Task: estimate the DFT-r2SCAN result for GaIn6Mg5 (Immm).
Answer: ε_2 at 3 eV excluding the intraband (Drude) term 6.1 and ε_2 at 5 eV excluding the intraband (Drude) term 1.2

Q: What does DFT-r2SCAN give for Y5Ru4Pt (P4/mmm)?
A: The ε_2 at 0.5 eV excluding the intraband (Drude) term is 50, the ε_2 at 0.75 eV excluding the intraband (Drude) term is 25, the ε_2 at 1 eV excluding the intraband (Drude) term is 19, the ε_2 at 1.25 eV excluding the intraband (Drude) term is 20, the ε_2 at 1.5 eV excluding the intraband (Drude) term is 17 and the ε_2 at 2 eV excluding the intraband (Drude) term is 12.

Q: What does DFT-r2SCAN give for Cu6RhNi (P4/mmm)?
A: The ε_2 at 0.5 eV excluding the intraband (Drude) term is 78, the ε_2 at 0.75 eV excluding the intraband (Drude) term is 48, the ε_2 at 1 eV excluding the intraband (Drude) term is 37, the ε_2 at 1.25 eV excluding the intraband (Drude) term is 25, the ε_2 at 1.5 eV excluding the intraband (Drude) term is 21 and the ε_2 at 2 eV excluding the intraband (Drude) term is 18.

Q: What does DFT-r2SCAN give for Sc3Co2Al (P4/mmm)?
A: The ε_2 at 0.5 eV excluding the intraband (Drude) term is 58, the ε_2 at 0.75 eV excluding the intraband (Drude) term is 27, the ε_2 at 1 eV excluding the intraband (Drude) term is 25, the ε_2 at 1.25 eV excluding the intraband (Drude) term is 19, the ε_2 at 1.5 eV excluding the intraband (Drude) term is 17 and the ε_2 at 2 eV excluding the intraband (Drude) term is 16.

Q: What does DFT-r2SCAN give for Ga3IrBa (Pm-3m)?
A: The ε_2 at 0.5 eV excluding the intraband (Drude) term is 26, the ε_2 at 0.75 eV excluding the intraband (Drude) term is 19, the ε_2 at 1 eV excluding the intraband (Drude) term is 14, the ε_2 at 1.25 eV excluding the intraband (Drude) term is 15, the ε_2 at 1.5 eV excluding the intraband (Drude) term is 11 and the ε_2 at 2 eV excluding the intraband (Drude) term is 16.

Q: What does r2SCAN+rVV10 give for AgNaCl5 (C2/c)?
A: The ε_2 at 0.5 eV excluding the intraband (Drude) term is 0.99, the ε_2 at 0.75 eV excluding the intraband (Drude) term is 0.23, the ε_2 at 1 eV excluding the intraband (Drude) term is 0.11, the ε_2 at 1.25 eV excluding the intraband (Drude) term is 0.63, the ε_2 at 1.5 eV excluding the intraband (Drude) term is 1.1 and the ε_2 at 2 eV excluding the intraband (Drude) term is 2.4.

Task: estimate the r2SCAN+rVV10 result for La6GeSe2S3 (C2/m).
Answer: ε_2 at 3 eV excluding the intraband (Drude) term 4.5 and ε_2 at 5 eV excluding the intraband (Drude) term 6.3

Q: What does DFT-r2SCAN give for Al7AuSr2 (P4mm)?
A: The ε_2 at 0.5 eV excluding the intraband (Drude) term is 45, the ε_2 at 0.75 eV excluding the intraband (Drude) term is 40, the ε_2 at 1 eV excluding the intraband (Drude) term is 27, the ε_2 at 1.25 eV excluding the intraband (Drude) term is 23, the ε_2 at 1.5 eV excluding the intraband (Drude) term is 26 and the ε_2 at 2 eV excluding the intraband (Drude) term is 28.

Q: What does DFT-r2SCAN give for Zn2IrRuCo2Ta2 (P-4m2)?
A: The ε_2 at 0.5 eV excluding the intraband (Drude) term is 21, the ε_2 at 0.75 eV excluding the intraband (Drude) term is 29, the ε_2 at 1 eV excluding the intraband (Drude) term is 25, the ε_2 at 1.25 eV excluding the intraband (Drude) term is 22, the ε_2 at 1.5 eV excluding the intraband (Drude) term is 20 and the ε_2 at 2 eV excluding the intraband (Drude) term is 20.

Task: estimate the DFT-r2SCAN result for In7Cu2Sr3 (R-3m).
Answer: ε_2 at 0.5 eV excluding the intraband (Drude) term 84, ε_2 at 0.75 eV excluding the intraband (Drude) term 49, ε_2 at 1 eV excluding the intraband (Drude) term 42, ε_2 at 1.25 eV excluding the intraband (Drude) term 29, ε_2 at 1.5 eV excluding the intraband (Drude) term 25 and ε_2 at 2 eV excluding the intraband (Drude) term 16

Task: estimate the DFT-r2SCAN result for Al5PdNiZr (I4mm).
Answer: ε_2 at 0.5 eV excluding the intraband (Drude) term 27, ε_2 at 0.75 eV excluding the intraband (Drude) term 27, ε_2 at 1 eV excluding the intraband (Drude) term 31, ε_2 at 1.25 eV excluding the intraband (Drude) term 31, ε_2 at 1.5 eV excluding the intraband (Drude) term 27 and ε_2 at 2 eV excluding the intraband (Drude) term 24

Task: estimate the DFT-r2SCAN result for RuNi8S8 (Fm-3m).
Answer: ε_2 at 3 eV excluding the intraband (Drude) term 8.6 and ε_2 at 5 eV excluding the intraband (Drude) term 3.9

Task: estimate the DFT-r2SCAN result for Zn3Ir2Ca (P6/mmm).
Answer: ε_2 at 3 eV excluding the intraband (Drude) term 9.2 and ε_2 at 5 eV excluding the intraband (Drude) term 6.8

Q: What does DFT-r2SCAN give for GaCuPd2 (Fm-3m)?
A: The ε_2 at 3 eV excluding the intraband (Drude) term is 7.8 and the ε_2 at 5 eV excluding the intraband (Drude) term is 6.8.

Task: estimate the DFT-r2SCAN result for LaRuIrB2 (I-4m2).
Answer: ε_2 at 0.5 eV excluding the intraband (Drude) term 41, ε_2 at 0.75 eV excluding the intraband (Drude) term 21, ε_2 at 1 eV excluding the intraband (Drude) term 15, ε_2 at 1.25 eV excluding the intraband (Drude) term 13, ε_2 at 1.5 eV excluding the intraband (Drude) term 10 and ε_2 at 2 eV excluding the intraband (Drude) term 13

Q: What does DFT-r2SCAN give for Rh3Ca2Si (R-3m)?
A: The ε_2 at 0.5 eV excluding the intraband (Drude) term is 34, the ε_2 at 0.75 eV excluding the intraband (Drude) term is 40, the ε_2 at 1 eV excluding the intraband (Drude) term is 38, the ε_2 at 1.25 eV excluding the intraband (Drude) term is 28, the ε_2 at 1.5 eV excluding the intraband (Drude) term is 23 and the ε_2 at 2 eV excluding the intraband (Drude) term is 24.